| crystal | case | theory | remark | result |
|---|---|---|---|---|
| hexagonal WSe$_2$(0001)/monoclinic Al$_2$O$_3$(100) | - | r²SCAN+rVV10 | - | work of separation per unit area 0.40 J/m2; shortest film–substrate distance 3.24 Å; interfacial dipole energy -0.11 eV |
| Te_As at the Pd(001)/GaAs(001) interface | 1.56×10¹⁴ per cm² | HSE | a coarse k-mesh; a lone dopant may differ; an idealized interface; the same calculation in r2SCAN failed its lab check on Si and Ge | electron barrier change due to interface doping, Φ$_{Bn}$(doped) − Φ$_{Bn}$(clean) -0.15 eV |
| tetragonal Cu$_2$CdSnTe$_4$(001)/orthorhombic SiS$_2$(010) | - | r²SCAN+rVV10 | - | work of separation per unit area 0.17 J/m2; shortest film–substrate distance 2.36 Å; interfacial dipole energy 0.60 eV |
| hexagonal BN(0001)/tetragonal Ba$_3$In$_2$O$_6$(001) | - | r²SCAN+rVV10 | - | work of separation per unit area 0.41 J/m2; shortest film–substrate distance 2.82 Å; interfacial dipole energy -0.03 eV |
| GaAs$_{1-x}$Sb$_x$ (x = 0.125)/AlAs$_{1-x}$Sb$_x$ (x = 0.125) heterojunction, pseudomorphic on GaAs(001) | - | HSE06+SOC | - | conduction band discontinuity ΔE$_c$ (positive if higher in the second layer) 0.062 eV; valence band discontinuity ΔE$_v$ (positive if higher in the first layer) 0.505 eV; calculated E$_g$(first layer) 1.057 eV; calculated E$_g$(second layer) 1.624 eV |
| Y-terminated YB$_2$(11−21)–Mg(0001) interface | - | r²SCAN+rVV10 | - | interface separation energy 1.39 J/m2; work of adhesion (capped at twice the metal surface energy) 1.33 J/m2; Young contact angle θ$_Y$ 0 deg; interface distance d$_{int}$ 2.09 Å |
| cubic CoSi(100)/cubic Ge(100) | - | r²SCAN+rVV10 | this method failed a lab check: work of separation | work of separation per unit area 2.05 J/m2 |
| cubic ZrN(100)/tetragonal Ta$_2$B(101) | - | r²SCAN+rVV10 | - | work of separation per unit area 3.27 J/m2; shortest film–substrate distance 2.10 Å; contact potential difference Φ(film) − Φ(substrate) -1.43 eV |
| hexagonal NiAs(10-10)/orthorhombic Ca$_2$Al$_2$O$_5$(010) | - | r²SCAN+rVV10 | - | shortest film–substrate distance 1.85 Å; interfacial dipole energy 1.00 eV |
| cubic PbTiO$_3$(100)/tetragonal ThOS(001) | - | r²SCAN+rVV10 | - | work of separation per unit area 0.85 J/m2; shortest film–substrate distance 2.62 Å; interfacial dipole energy 0.55 eV |
| amorphous Nb0.6Y0.4O1.8N0.2 on 4H-SiC | - | r²SCAN with hybrid band edges | a learned potential made the glass; this method failed a lab check: barrier for electrons | conduction band offset (barrier for electrons) -0.646 eV |
| TiB(101)–Ni(001) interface | - | r²SCAN+rVV10 | this method failed its lab check | interface separation energy 4.59 J/m2; work of adhesion (capped at twice the metal surface energy) 4.59 J/m2; Young contact angle θ$_Y$ 55 deg |
| LaAl$_x$Lu$_{1-x}$O$_3$ (x = 0.5)/KTa$_x$Nb$_{1-x}$O$_3$ (x = 0.75) heterojunction, pseudomorphic on KTa$_{0.75}$Nb$_{0.25}$O$_3$(001) | - | a dielectric-dependent hybrid+SOC | this method failed a lab check: barrier for electrons | conduction band discontinuity ΔE$_c$ (positive if higher in the second layer) -3.198 eV |
| a-Al$_{0.5}$In$_{0.5}$O$_{1.29}$N$_{0.14}$/GaN interface | - | r²SCAN | a learned potential made the glass | insulator mass density ρ 4.964 g/cc |
| rhombohedral MgPSe$_3$(0001) grown on InSe(0001) [P-6m2] | - | r²SCAN+rVV10 with HSE06 band edges | - | valence band discontinuity ΔE$_v$ (positive if higher in the film) -0.85 eV; conduction band discontinuity ΔE$_c$ (positive if higher in the film) 1.05 eV |
| a-Lu$_{0.9}$Al$_{0.1}$O$_{1.5}$/GaP interface | - | r²SCAN with hybrid band edges | a learned potential made the glass; this method failed its lab check | conduction band offset (barrier for electrons) 1.493 eV; valence band offset (barrier for holes) 1.993 eV |